DFT results

Crystal; Symmetry; Theory; Remark; Top optical phonon [cm-1]
MnCo4; I4/m; PET-OMat-S (machine-learned potential); without LO-TO splitting; 251
CuIr2Sr2Si3; Amm2; PET-OMat-S (machine-learned potential); without LO-TO splitting; 398
V3Cr3Ge2; R32; PET-OMat-S (machine-learned potential); without LO-TO splitting; 302
IrZrAs; Imm2; SevenNet-l3i5 (machine-learned potential); without LO-TO splitting; 236
InAgTi; C2/m; PET-OMat-S (machine-learned potential); without LO-TO splitting; 217
ordered Sr0.5Ca2.5Zn2; P4/mmm; PET-OMat-S (machine-learned potential); without LO-TO splitting; 167
GaYGe; P3m1; PBEsol; without LO-TO splitting; 246
Nb2Hf3C3N2; I4/mmm; PBEsol; without LO-TO splitting; 642
Sc3Ir2Co; P-3m1; r2SCAN; without LO-TO splitting; 285
CaLa4Au5; P4/mmm; PET-OMAD-S (machine-learned potential); without LO-TO splitting; 175
ScLuS2Br2; Pmm2; MACE-MPA-0+D3(BJ) (machine-learned potential); without LO-TO splitting; 329
In2Mg7; P-31m; PBEsol; without LO-TO splitting; 224
Hf2YCa3As6; C2/m; MACE-MPA-0 (machine-learned potential); without LO-TO splitting; 218
Sc5AsSe4; Immm; r2SCAN; without LO-TO splitting; 256
LaTe2S; Cmcm; rVV10; without LO-TO splitting; 243
NiPd2Pt3Co4; P4/mmm; EAM (force field); without LO-TO splitting; 252